DFT results

lacunar spinel GaTa$_{4}$Se$_{8}$, (001) slab, film thickness 5.2 Å
functional: MACE-MPA-0 (machine-learned potential)
E$_{surf}$: 0.2 J m⁻²

TiSTe [P3m1], two-dimensional (2D) nanosheet, layer count 1
functional: r2SCAN+D3(BJ)
density of states within about 0.2 eV of the Fermi energy: 0.301 states/eV per atom